DFT results

a single Ir adatom at an A step (with a square microfacet), with W in every second site of its edge, of Ir(111) was studied in RPBE (remark: the same calculation in r2SCAN+rVV10 missed its lab check on metal adatoms; the added element's arrangement is assumed), where its adsorption energy at the base of the step, with respect to an isolated atom (negative means binding) equals -6.555 eV.
Within RPBE, a single Cu adatom at an Al-substituted A-type step of Cu(111), with every second edge atom replaced by Al (remark: the same calculation in r2SCAN+rVV10 missed its lab check on metal adatoms; the added element's arrangement is assumed) is found to have an adsorption energy at the base of the step, with respect to an isolated atom (negative means binding) of -2.916 eV.